An N atom (bonded to N and O, and to 2 Mo of the surface) of intact adsorbed N2O on clean (110) surface of molybdenum (coverage 0.89 per nm²) was studied in r2SCAN on r2SCAN+rVV10 geometries (remark: at best metastable, as a reacted form is lower), where its Bader effective charge of nitrogen in the ground state equals -0.27 e, its final-state Bader charge of N, including the core-hole charge equals -0.47 e and its adsorbate Bader electron gain in the core-hole state (overstates charge transfer) equals 0.91. Within r2SCAN, the (O_N + P_N) complex in wurtzite GaN (charge +1) is found to have a net atomic charge from Bader analysis for one N atom 3.9 Å from the center of the defect of -1.62 e, a ⟨q_Bader⟩ over 2 N atoms at 4.2 Å from the defect centre of -1.61 e and a ⟨q_Bader⟩ over 2 N atoms at 4.5 Å from the defect centre of -1.61 e. Within r2SCAN on r2SCAN+rVV10 geometries, a surface N atom (bonded to 2 Si, and to Hf of the adsorbate; 1.4 Å below the adsorbate-free surface's top heavy atom) beside the adsorbed product of the step Hf-N-H* + WF6 → Hf-N-WF5* + HF (earlier: HfCl4 binds at N-H and loses Cl as HCl, then NH3 replaces the grafted group's Cl with NH2, releasing HCl (three times)) on β-Si3N4(0001) with 6.0 NH2 and 6.0 NH per nm² (coverage 0.67 per nm²) (remark: the product may have lower forms) is found to have a Bader effective charge of nitrogen in the ground state of -2.15 e and a final-state Bader charge of N, including the core-hole charge of -1.63 e. Within r2SCAN on r2SCAN+rVV10 geometries, a surface N atom (bonded to 3 H and Al; donating an H bond to Cl, donating 2 H bonds to N; 0.1 Å below the adsorbate-free surface's top heavy atom) beside reacted HCl (split into Cl (with no bond to the surface) and H (on N)) on AlN(0001) with NH₂ (θ = 3/4) and NH₃ (θ = 1/4) coadsorbed on separate top-layer Al atoms (coverage 1.00 per nm²) (remark: the slab has an unscreened polarization field; other products may be lower) is found to have a Bader effective charge of nitrogen in the ground state of -1.57 e and a final-state Bader charge of N, including the core-hole charge of -1.43 e. An N atom (in C6H19GaN3; bonded to 2 C and Ga; accepting an H bond from O) of reacted Ga(NMe2)3 (turned into C6H19GaN3 (with H from the slab, on O)) on α-cristobalite SiO₂(101) with 4.9 Q³ silanols/nm² (coverage 0.61 per nm²) was studied in r2SCAN on r2SCAN+rVV10 geometries (remark: other products may be lower), where its Bader effective charge of nitrogen in the ground state equals -1.24 e, its final-state Bader charge of N, including the core-hole charge equals -1.18 e and its adsorbate Bader electron gain in the core-hole state (overstates charge transfer) equals 0.16. An N atom (in C3H8N; bonded to 2 C, and to Ti of the surface) of the adsorbed product of the step Hf(NEtMe)4 → Hf(NEtMe)3* + NEtMe* on bare TiN(100) surface (coverage 0.86 per nm²) was studied in r2SCAN on r2SCAN+rVV10 geometries (remark: the product may have lower forms; the hole is probably overscreened in this small cell), where its final-state Bader charge of N, including the core-hole charge equals -1.19 e and its adsorbate Bader electron gain in the core-hole state (overstates charge transfer) equals 0.56. An N atom (in C6H4N3; bonded to N and C, and to Zr of the surface) of reacted benzotriazole (split into C6H4N3 (on Zr) and H (on O)) on hydroxyl-covered monoclinic ZrO₂(-111) with a bridging OH density of 4.5 × 10¹⁴ cm⁻² (coverage 0.75 per nm²) was studied in r2SCAN on r2SCAN+rVV10 geometries (remark: other products may be lower), where its Bader effective charge of nitrogen in the ground state equals -0.80 e, its final-state Bader charge of N, including the core-hole charge equals -0.84 e and its adsorbate Bader electron gain in the core-hole state (overstates charge transfer) equals 0.19. An N atom (bonded to 2 C and Hf, and to Hf of the surface; N-C 1.48 to 1.49 Å, N-Hf 2.35 Å, N-surface Hf 2.16 Å) of intact adsorbed Hf(NMe2)4 on fluorinated monoclinic HfO2(-111), with 18.3 F per nm² (coverage 0.76 per nm²) was studied in r2SCAN on r2SCAN+rVV10 geometries (remark: the surface is metastable, as it has a lower form; a bond of the surface opens), where its Bader effective charge of nitrogen in the ground state equals -1.29 e, its final-state Bader charge of N, including the core-hole charge equals -1.20 e and its adsorbate Bader electron gain in the core-hole state (overstates charge transfer) equals 0.25. Within r2SCAN on r2SCAN+rVV10 geometries, an N atom (in C2H6N; bonded to 2 C, and to 2 Ru of the surface) of the adsorbed product of the step Hf(NMe2)4 → Hf(NMe2)3* + NMe2* on clean (0001) surface of ruthenium (coverage 0.99 per nm²) (remark: the product may have lower forms) is found to have a Bader effective charge of nitrogen in the ground state of -1.08 e, a final-state Bader charge of N, including the core-hole charge of -1.13 e and an adsorbate Bader electron gain in the core-hole state (overstates charge transfer) of 0.71. Within r2SCAN, an N atom (bonded to 6 Ti at 2.09 to 2.13 Å; 4.3 Å into the electrode from the electrode's outer plane) in a stack of TiN(001)/amorphous Ta₂O₅/TiN(001) with an excess of 5.2 O atoms nm⁻² (remark: one small model of the interface) is found to have a Bader atomic charge Q_B(N) in the electronic ground state of -1.85 e.